Simulation summary

formula; system; method; remark; log10[k(250 °C)/s⁻¹] for the adsorbed precursor state reacting
non-crystalline SiO2 with 4.1 surface OH groups per square nanometer; "reaction [C4H7O2]* + Hf(NMe2)4 → NMe2* + [C4H7O2]Hf(NMe2)3 (Hf(NMe2)4 = tetrakis(dimethylamido)hafnium) at a full inhibitor layer of butanoic acid (bound by nPrCOOH + OH* → C4H7O2* + H2O; 3.4 per nm²), surface cell area 1.45 nm², p = 10 Pa"; transition-state theory on ωB97M-V//r2SCAN+rVV10; "not checked against measurements; an unconfirmed saddle; one patch of a glass that a learned potential made; the slab has a lower form; with estimated vibrations"; -3.2